MnTiS4 (P2/m) / r2SCAN+rVV10 / manganese 3d occupation number per atom 5.3 / occupied Mn 3d band centre relative to the VBM -3.78 eV / titanium 3d occupation number per atom 2.6 / sulfur 3p occupation number per atom 4.5 / occupied S 3p band centre relative to the VBM -3.23 eV
Tl2VBr4Cl2 (C2/m) / r2SCAN+U+rVV10 / computed bandgap energy 0.82 eV
Rb2SrPuO4 (P2/m) / r2SCAN meta-GGA / absolute local spin moment on Pu including SOC 3.37 Bohr magnetons
BaRuSb2 (Cmcm) / r2SCAN+rVV10 / CIELAB lightness L* 71 / CIELAB red-green coordinate a* -3 / CIELAB b* 3 / C*ab 4
C6H8CdN10O4 (C2/c) / r2SCAN+rVV10 shifted to the HSE06 gap / n at 589 nm along the indicatrix axis 6° from the crystallographic c axis 1.60 / real part of the refractive index for E ∥ b at 589 nm 1.69 / refractive index nearly perpendicular to (100) at a wavelength of 589 nm 1.80
CsCr2SnO8 (C2/m) / HSE06 hybrid DFT / computed bandgap energy 0.00 eV
ZrTiO4 (C2/m) / r2SCAN meta-GGA / E_hull 72 meV atom⁻¹ / atomization energy per atom 7.09 eV/atom / density ρ 4.22 g/cm3 [experiment: ZrTiO4 (orthorhombic, Pbcn): density 5.15 g/cm³ (theoretical density from unit cell)]
Ag2NpO2(PO4)2 (C2/m) / r2SCAN shifted to the HSE06 gap / 589 nm refractive index along an indicatrix axis inclined at 11° to a 1.89 / real part of the refractive index for E ∥ b at 589 nm 2.14 / n at 589 nm along the indicatrix axis 22° from the crystallographic c axis 2.20
Cs2LiCuH4 (Fddd) / r2SCAN shifted to the HSE06 gap / static refractive index n(0) 1.87 / electronic dielectric constant 3.48 / refractive index at 589 nm 1.96 / long-wavelength birefringence 0.043 / Δn at 589 nm 0.073 / Abbe number Vd 12
RbKHI3 (Cmcm) / r2SCAN+rVV10 / mean atoms-in-molecules (AIM) basin volume for Rb 30.5 Å^3 / mean atoms-in-molecules (AIM) basin volume for K 23.1 Å^3 / mean atoms-in-molecules (AIM) basin volume for H 5.6 Å^3 / mean atoms-in-molecules (AIM) basin volume for I 60.9 Å^3
Cu2FeInTe4 (I-4) / r2SCAN+rVV10 / Pugh's ratio B/G 2.94 / vl 3.65 km s⁻¹ / sound velocity vT (shear mode) 1.77 km s⁻¹ / Debye velocity 1.98 km s⁻¹ / ΘD 195 K / κL,min 0.43 W/(m K)
CaRu2GeP (I4mm) / r2SCAN meta-GGA / magnitude of the Ru quadrupole coupling constant 54.1 MHz / highest NQR transition frequency for Ru 16.1 MHz / principal component of the electric field gradient at the germanium site 7.93 ×10²¹ V/m² / ηQ(Ge) 0.00 / magnitude of the Ge quadrupole coupling constant 37.6 MHz / highest NQR transition frequency for Ge 6.27 MHz
CaNiPdSi2 (I-4m2) / r2SCAN meta-GGA / interband ε2 at 3 eV 10 / interband ε2 at 5 eV 6.3
La2CrB10 (Pbam) / r2SCAN meta-GGA / La 5d partial density of states at the Fermi level per eV per La atom 0.35 / La 4f partial density of states at the Fermi level per eV per La atom 0.072 / Cr 3d partial density of states at the Fermi level per eV per Cr atom 0.47 / B 2p partial density of states at the Fermi level per eV per B atom 0.071
KCeSe4 (P4/nbm) / HSE06 hybrid DFT / computed minimum vertical gap between the valence and conduction bands 2.09 eV
LaCoPdGe2 (I-4m2) / r2SCAN + spin-orbit coupling / magnetocrystalline anisotropy K 0.12 MJ/m³ / magnetocrystalline anisotropy energy 0.067 meV per magnetic atom
KMgCrBr6 (P-31c) / HSE06 hybrid DFT / computed bandgap energy 3.28 eV
Mo2C (Pbcn) / r2SCAN meta-GGA / D(EF) 0.51 per eV per atom
Cs2TeI2Cl4 (I4/mmm) / r2SCAN+rVV10 / Te–Cl nearest-neighbor distance 2.56 Å / Te–I nearest-neighbor distance 2.93 Å / Cs–Cl nearest-neighbor distance 3.80 Å
Nb2WMo (F-43m) / r2SCAN meta-GGA / D(EF) with spin-orbit interaction 0.58 per eV per atom
AsTe2 (P2_1) / r2SCAN+rVV10 / tellurium 5p occupation number per atom 4.1 / occupied Te 5p band centre relative to the VBM -2.50 eV
SrCuF6 (P-1) / r2SCAN meta-GGA / second-order elastic constant C45 -3.2 GPa / second-order elastic constant C46 -5.8 GPa / second-order elastic constant C56 12.8 GPa
LiVO2 (C2/m) / r2SCAN+U / Pugh's ratio B/G 1.58 / vl 7.56 km s⁻¹ / sound velocity vT (shear mode) 4.43 km s⁻¹ / Debye velocity 4.91 km s⁻¹ / ΘD 705 K / κL,min 2.1 W/(m K)
Ba2Cu(PO4)2 (C2/m) / r2SCAN+U / ⟨q_Bader⟩(Ba) 1.68 e / ⟨q_Bader⟩(Cu) 1.26 e / ⟨q_Bader⟩(P) 3.85 e / ⟨q_Bader⟩(O) -1.54 e